First-principles data

orthorhombic Hf2 Pt3 Sc1 (space group Pmmn) / r²SCAN / plasma frequency 4.37 eV / Fermi-surface rms average of vF 5.10 ×10⁵ m/s / product of electrical resistivity ρ and carrier mean free path λ 14.2 ×10⁻¹⁶ Ω m² / minimum unscreened plasma frequency 3.43 eV / max. plasma freq. 5.30 eV / ρλ product along the best axis 9.52 ×10⁻¹⁶ Ω m²
tetragonal Pd9 Sc1 Zr2 (space group P4/mmm) / r²SCAN / plasma frequency 3.56 eV / Fermi-surface rms average of vF 8.26 ×10⁵ m/s / product of electrical resistivity ρ and carrier mean free path λ 33.0 ×10⁻¹⁶ Ω m² / minimum unscreened plasma frequency 3.37 eV / max. plasma freq. 3.65 eV / ρλ product along the best axis 31.0 ×10⁻¹⁶ Ω m²
tetragonal ordered BaZn2In0.5Al1.5 (space group P-4m2) / r²SCAN / plasma frequency 5.24 eV / Fermi-surface rms average of vF 7.57 ×10⁵ m/s / product of electrical resistivity ρ and carrier mean free path λ 14.1 ×10⁻¹⁶ Ω m² / minimum unscreened plasma frequency 4.68 eV / max. plasma freq. 5.50 eV / ρλ product along the best axis 12.6 ×10⁻¹⁶ Ω m²
monoclinic Cu1 In1 Sn1 (space group C2/m) / r²SCAN / plasma frequency 6.68 eV / Fermi-surface rms average of vF 9.99 ×10⁵ m/s / product of electrical resistivity ρ and carrier mean free path λ 11.9 ×10⁻¹⁶ Ω m² / minimum unscreened plasma frequency 6.08 eV / max. plasma freq. 7.15 eV / ρλ product along the best axis 10.8 ×10⁻¹⁶ Ω m²
rhombohedral As1 Sb1 (space group R3m) / r²SCAN+rVV10 / plasma frequency 2.17 eV / Fermi-surface rms average of vF 7.45 ×10⁵ m/s / product of electrical resistivity ρ and carrier mean free path λ 81.3 ×10⁻¹⁶ Ω m² / minimum unscreened plasma frequency 2.12 eV / max. plasma freq. 2.26 eV / ρλ product along the best axis 72.9 ×10⁻¹⁶ Ω m²
tetragonal Ca4 In1 O5 (space group I4/m) / r²SCAN / plasma frequency 2.22 eV / Fermi-surface rms average of vF 5.53 ×10⁵ m/s / product of electrical resistivity ρ and carrier mean free path λ 55.5 ×10⁻¹⁶ Ω m² / minimum unscreened plasma frequency 0.62 eV / max. plasma freq. 3.75 eV / ρλ product along the best axis 19.4 ×10⁻¹⁶ Ω m²
tetragonal Bi1 Ti8 (space group I4/mmm) / r²SCAN / plasma frequency 2.53 eV / Fermi-surface rms average of vF 2.11 ×10⁵ m/s / product of electrical resistivity ρ and carrier mean free path λ 17.6 ×10⁻¹⁶ Ω m² / minimum unscreened plasma frequency 2.40 eV / max. plasma freq. 2.60 eV / ρλ product along the best axis 17.4 ×10⁻¹⁶ Ω m²
rhombohedral Au3 Pt1 (space group R-3m) / r²SCAN / plasma frequency 7.22 eV / Fermi-surface rms average of vF 9.54 ×10⁵ m/s / product of electrical resistivity ρ and carrier mean free path λ 9.28 ×10⁻¹⁶ Ω m² / minimum unscreened plasma frequency 6.72 eV / max. plasma freq. 7.45 eV / ρλ product along the best axis 8.31 ×10⁻¹⁶ Ω m²
orthorhombic Au3 Ca2 Ga1 (space group Pmm2) / r²SCAN / plasma frequency 4.87 eV / Fermi-surface rms average of vF 6.33 ×10⁵ m/s / product of electrical resistivity ρ and carrier mean free path λ 15.1 ×10⁻¹⁶ Ω m² / minimum unscreened plasma frequency 4.21 eV / max. plasma freq. 5.62 eV / ρλ product along the best axis 10.6 ×10⁻¹⁶ Ω m²
Rb2CaZn3F12 (space group R-3m) / r²SCAN / plasma frequency 1.31 eV / Fermi-surface rms average of vF 1.97 ×10⁵ m/s / product of electrical resistivity ρ and carrier mean free path λ 61.2 ×10⁻¹⁶ Ω m² / minimum unscreened plasma frequency 0.45 eV / max. plasma freq. 1.58 eV / ρλ product along the best axis 43.0 ×10⁻¹⁶ Ω m²
monoclinic ordered Ta2.5Nb2.5Si3 (space group Cm) / r²SCAN / plasma frequency 2.62 eV / Fermi-surface rms average of vF 2.95 ×10⁵ m/s / product of electrical resistivity ρ and carrier mean free path λ 23.7 ×10⁻¹⁶ Ω m² / minimum unscreened plasma frequency 2.55 eV / max. plasma freq. 2.70 eV / ρλ product along the best axis 21.0 ×10⁻¹⁶ Ω m²
orthorhombic Cr1 Si1 V2 (space group Ama2) / r²SCAN / plasma frequency 1.97 eV / Fermi-surface rms average of vF 2.11 ×10⁵ m/s / product of electrical resistivity ρ and carrier mean free path λ 28.2 ×10⁻¹⁶ Ω m² / minimum unscreened plasma frequency 1.92 eV / max. plasma freq. 2.03 eV / ρλ product along the best axis 26.5 ×10⁻¹⁶ Ω m²
orthorhombic Bi1 Ga1 Y2 (space group Cmcm) / r²SCAN+rVV10 / plasma frequency 2.28 eV / Fermi-surface rms average of vF 4.15 ×10⁵ m/s / product of electrical resistivity ρ and carrier mean free path λ 41.2 ×10⁻¹⁶ Ω m² / minimum unscreened plasma frequency 1.37 eV / max. plasma freq. 2.65 eV / ρλ product along the best axis 31.2 ×10⁻¹⁶ Ω m²
monoclinic Sn1 Te3 Y1 (space group C2/m) / r²SCAN+rVV10 / plasma frequency 0.78 eV / Fermi-surface rms average of vF 3.46 ×10⁵ m/s / product of electrical resistivity ρ and carrier mean free path λ 300 ×10⁻¹⁶ Ω m² / minimum unscreened plasma frequency 0.46 eV / max. plasma freq. 1.15 eV / ρλ product along the best axis 149 ×10⁻¹⁶ Ω m²
tetragonal Au1 Ca2 Si3 Zn4 (space group P-4m2) / r²SCAN / plasma frequency 4.51 eV / Fermi-surface rms average of vF 7.80 ×10⁵ m/s / product of electrical resistivity ρ and carrier mean free path λ 20.8 ×10⁻¹⁶ Ω m² / minimum unscreened plasma frequency 2.44 eV / max. plasma freq. 5.25 eV / ρλ product along the best axis 15.9 ×10⁻¹⁶ Ω m²
monoclinic O5 Ru2 (space group C2/c) / r²SCAN / plasma frequency 0.47 eV / Fermi-surface rms average of vF 1.56 ×10⁵ m/s / product of electrical resistivity ρ and carrier mean free path λ 406 ×10⁻¹⁶ Ω m² / minimum unscreened plasma frequency 0.28 eV / max. plasma freq. 0.66 eV / ρλ product along the best axis 227 ×10⁻¹⁶ Ω m²
orthorhombic As2 Ca1 Cu1 (space group Pnma) / r²SCAN / plasma frequency 3.19 eV / Fermi-surface rms average of vF 3.93 ×10⁵ m/s / product of electrical resistivity ρ and carrier mean free path λ 19.6 ×10⁻¹⁶ Ω m² / minimum unscreened plasma frequency 2.11 eV / max. plasma freq. 3.78 eV / ρλ product along the best axis 14.2 ×10⁻¹⁶ Ω m²
orthorhombic Au10 Ca1 La1 (space group Pmmm) / r²SCAN / plasma frequency 5.03 eV / Fermi-surface rms average of vF 7.18 ×10⁵ m/s / product of electrical resistivity ρ and carrier mean free path λ 15.1 ×10⁻¹⁶ Ω m² / minimum unscreened plasma frequency 3.65 eV / max. plasma freq. 6.81 eV / ρλ product along the best axis 8.92 ×10⁻¹⁶ Ω m²
rhombohedral Ca2 Mg1 Zn16 (space group R3m) / r²SCAN / plasma frequency 4.86 eV / Fermi-surface rms average of vF 6.89 ×10⁵ m/s / product of electrical resistivity ρ and carrier mean free path λ 15.3 ×10⁻¹⁶ Ω m² / minimum unscreened plasma frequency 4.70 eV / max. plasma freq. 4.94 eV / ρλ product along the best axis 15.1 ×10⁻¹⁶ Ω m²
tetragonal Al1 Pt7 Si2 (space group I4/mmm) / r²SCAN / plasma frequency 4.06 eV / Fermi-surface rms average of vF 5.29 ×10⁵ m/s / product of electrical resistivity ρ and carrier mean free path λ 17.5 ×10⁻¹⁶ Ω m² / minimum unscreened plasma frequency 3.93 eV / max. plasma freq. 4.29 eV / ρλ product along the best axis 13.9 ×10⁻¹⁶ Ω m²
CaIrSiN (space group P4/nmm) / r²SCAN / plasma frequency 2.45 eV / Fermi-surface rms average of vF 5.13 ×10⁵ m/s / product of electrical resistivity ρ and carrier mean free path λ 49.1 ×10⁻¹⁶ Ω m² / minimum unscreened plasma frequency 1.17 eV / max. plasma freq. 2.89 eV / ρλ product along the best axis 36.9 ×10⁻¹⁶ Ω m²
rhombohedral Au1 Ni3 P8 (space group R-3) / r²SCAN / plasma frequency 3.01 eV / Fermi-surface rms average of vF 4.12 ×10⁵ m/s / product of electrical resistivity ρ and carrier mean free path λ 22.8 ×10⁻¹⁶ Ω m² / minimum unscreened plasma frequency 2.97 eV / max. plasma freq. 3.03 eV / ρλ product along the best axis 22.6 ×10⁻¹⁶ Ω m²
hexagonal Ca1 Ir3 Sn2 (space group P6/mmm) / r²SCAN / plasma frequency 5.08 eV / Fermi-surface rms average of vF 6.43 ×10⁵ m/s / product of electrical resistivity ρ and carrier mean free path λ 14.2 ×10⁻¹⁶ Ω m² / minimum unscreened plasma frequency 2.69 eV / max. plasma freq. 7.94 eV / ρλ product along the best axis 6.37 ×10⁻¹⁶ Ω m²
trigonal Cr1 In2 Te4 (space group P-3m1) / r²SCAN+rVV10 / plasma frequency 1.48 eV / Fermi-surface rms average of vF 3.00 ×10⁵ m/s / product of electrical resistivity ρ and carrier mean free path λ 69.8 ×10⁻¹⁶ Ω m² / minimum unscreened plasma frequency 1.10 eV / max. plasma freq. 1.64 eV / ρλ product along the best axis 56.8 ×10⁻¹⁶ Ω m²
monoclinic Bi1 Ca8 In2 (space group C2/m) / r²SCAN / plasma frequency 1.97 eV / Fermi-surface rms average of vF 3.07 ×10⁵ m/s / product of electrical resistivity ρ and carrier mean free path λ 41.4 ×10⁻¹⁶ Ω m² / minimum unscreened plasma frequency 1.80 eV / max. plasma freq. 2.18 eV / ρλ product along the best axis 35.8 ×10⁻¹⁶ Ω m²
tetragonal Au2 Pd1 Y3 (space group P4/mmm) / r²SCAN / plasma frequency 5.35 eV / Fermi-surface rms average of vF 6.11 ×10⁵ m/s / product of electrical resistivity ρ and carrier mean free path λ 11.2 ×10⁻¹⁶ Ω m² / minimum unscreened plasma frequency 4.91 eV / max. plasma freq. 5.56 eV / ρλ product along the best axis 10.5 ×10⁻¹⁶ Ω m²
monoclinic Cu1 Y8 Zn2 (space group C2/m) / r²SCAN / plasma frequency 1.78 eV / Fermi-surface rms average of vF 2.32 ×10⁵ m/s / product of electrical resistivity ρ and carrier mean free path λ 38.3 ×10⁻¹⁶ Ω m² / minimum unscreened plasma frequency 1.22 eV / max. plasma freq. 2.13 eV / ρλ product along the best axis 27.9 ×10⁻¹⁶ Ω m²
ZrNbAl2 (space group P4/mmm) / r²SCAN / plasma frequency 5.59 eV / Fermi-surface rms average of vF 6.58 ×10⁵ m/s / product of electrical resistivity ρ and carrier mean free path λ 10.8 ×10⁻¹⁶ Ω m² / minimum unscreened plasma frequency 5.56 eV / max. plasma freq. 5.66 eV / ρλ product along the best axis 9.89 ×10⁻¹⁶ Ω m²
tetragonal Ce3 Cl1 Ga4 (space group I4/mcm) / r²SCAN / plasma frequency 2.17 eV / Fermi-surface rms average of vF 3.09 ×10⁵ m/s / product of electrical resistivity ρ and carrier mean free path λ 36.1 ×10⁻¹⁶ Ω m² / minimum unscreened plasma frequency 2.12 eV / max. plasma freq. 2.25 eV / ρλ product along the best axis 34.3 ×10⁻¹⁶ Ω m²
SrCa3Pd (space group Amm2) / r²SCAN / plasma frequency 2.77 eV / Fermi-surface rms average of vF 3.99 ×10⁵ m/s / product of electrical resistivity ρ and carrier mean free path λ 27.1 ×10⁻¹⁶ Ω m² / minimum unscreened plasma frequency 2.49 eV / max. plasma freq. 3.04 eV / ρλ product along the best axis 23.6 ×10⁻¹⁶ Ω m²
hexagonal Pd1 Tb1 Zn1 (space group P-62m) / r²SCAN / plasma frequency 3.77 eV / Fermi-surface rms average of vF 3.88 ×10⁵ m/s / product of electrical resistivity ρ and carrier mean free path λ 14.9 ×10⁻¹⁶ Ω m² / minimum unscreened plasma frequency 3.21 eV / max. plasma freq. 4.70 eV / ρλ product along the best axis 9.75 ×10⁻¹⁶ Ω m²
tetragonal Rh4 Sb3 Sr2 Y1 (space group P-4m2) / r²SCAN / plasma frequency 2.63 eV / Fermi-surface rms average of vF 3.61 ×10⁵ m/s / product of electrical resistivity ρ and carrier mean free path λ 27.7 ×10⁻¹⁶ Ω m² / minimum unscreened plasma frequency 2.61 eV / max. plasma freq. 2.63 eV / ρλ product along the best axis 26.8 ×10⁻¹⁶ Ω m²